DFT results

formula  case  method  remark  result
bare Cu(100)  reaction [C4H9S]* + Ru(tmm)(CO)3 → [C4H9S]Ru(tmm)(CO)2* + CO (Ru(tmm)(CO)3 = tricarbonyl(trimethylenemethane)ruthenium) at a full inhibitor layer of butanethiol (bound by BuSH → C4H9S* + ½ H2; 5.9 per nm²), 1.01 nm² cell, gas at 10 Pa  transition-state theory on optB88-vdW//r2SCAN+rVV10  not checked against measurements; from a constrained structure, not a true saddle; the final products' energy is unknown; with estimated vibrations  log10(r_net / s⁻¹) per site at 150 °C, competing reactions neglected -71.1; log10(r_net / s⁻¹) per site at 250 °C, competing reactions neglected -57.7; log10(r_net / s⁻¹) per site at 350 °C, competing reactions neglected -48.5
OH-terminated amorphous HfO2 (6.7 OH nm⁻²)  reaction O-H* + Hf(NMe2)4 → O-Hf(NMe2)3* + HNMe2 (Hf(NMe2)4 = tetrakis(dimethylamido)hafnium) at a full inhibitor layer of butanoic acid (bound by nPrCOOH + OH* → C4H7O2* + H2O; 5.0 per nm²), less one molecule per cell,, 1.19 nm² cell, gas at 10 Pa  transition-state theory on r2SCAN+rVV10  not checked against measurements; a surface atom is drawn up, over an unknown barrier; an unconfirmed saddle; one patch of a glass that a learned potential made; the top may be a constrained point on the way into the layer; with estimated vibrations  log10(r_net / s⁻¹) per site at 150 °C, competing reactions neglected -11.2; log10(r_net / s⁻¹) per site at 250 °C, competing reactions neglected -10.2; log10(r_net / s⁻¹) per site at 350 °C, competing reactions neglected -9.5
bare TiN(100)  reaction Ru(tmm)(CO)3 → Ru(tmm)(CO)2* + CO* (Ru(tmm)(CO)3 = tricarbonyl(trimethylenemethane)ruthenium) at a full inhibitor layer of pinacolborane (bound by HBpin → HBpin*; 2.2 per nm²), 1.78 nm² cell, gas at 10 Pa  transition-state theory on rev-vdW-DF2//r2SCAN+rVV10  not checked against measurements; from a constrained structure, not a true saddle; the product can fall back, so it assumes a further step that takes 1 s; with estimated vibrations  log10(r_net / s⁻¹) per site at 150 °C, competing reactions neglected -21.6; log10(r_net / s⁻¹) per site at 250 °C, competing reactions neglected -20.0; log10(r_net / s⁻¹) per site at 350 °C, competing reactions neglected -19.0
Ru (0001), bare  reaction Si(OH)(OtBu)3 → C12H27O4Si* + H* (by O-H scission; Si(OH)(OtBu)3 = tris(tert-butoxy)(hydroxy)silane) at a full inhibitor layer of aniline (bound by aniline → C6H6N* + ½ H2; 1.9 per nm²), less one molecule per cell,, 1.57 nm² cell, gas at 10 Pa  transition-state theory on rev-vdW-DF2//r2SCAN+rVV10  not checked against measurements; an unconfirmed saddle; assumes that the H is carried off; other bonds change too; with estimated vibrations  log10(r_net / s⁻¹) per site at 150 °C, competing reactions neglected 4.2; log10(r_net / s⁻¹) per site at 250 °C, competing reactions neglected 4.2; log10(r_net / s⁻¹) per site at 350 °C, competing reactions neglected 4.1
W (110), bare  reaction HfCp2Me2 → Hf(C5H5)2Me* + Me* (HfCp2Me2 = bis(cyclopentadienyl)dimethylhafnium) at a full inhibitor layer of aniline (bound by aniline → C6H6N* + ½ H2; 2.7 per nm²), less one molecule per cell,, 1.48 nm² cell, gas at 10 Pa  transition-state theory on optB88-vdW//r2SCAN+rVV10  not checked against measurements; a lower path may exist; the product can fall back, so it assumes a further step that takes 1 s; with estimated vibrations  log10(r_net / s⁻¹) per site at 150 °C, competing reactions neglected -5.0; log10(r_net / s⁻¹) per site at 250 °C, competing reactions neglected -7.2; log10(r_net / s⁻¹) per site at 350 °C, competing reactions neglected -8.7
SiO2(101) in the α-cristobalite phase functionalized with Si-H groups at 4.9 nm⁻²  reaction Si-H* + Hf(NEtMe)4 → Si-NEtMe* + HfH(NEtMe)3 (Hf(NEtMe)4 = tetrakis(ethylmethylamido)hafnium), 1.63 nm² cell, gas at 10 Pa  transition-state theory on rev-vdW-DF2//r2SCAN+rVV10  this method missed its lab check on sticking probabilities; an unconfirmed saddle; with estimated vibrations  log10(r_net / s⁻¹) per site at 150 °C, competing reactions neglected -7.7; log10(r_net / s⁻¹) per site at 250 °C, competing reactions neglected -7.5; log10(r_net / s⁻¹) per site at 350 °C, competing reactions neglected -7.2; log10(r_net / s⁻¹) per site at 450 °C, competing reactions neglected -7.1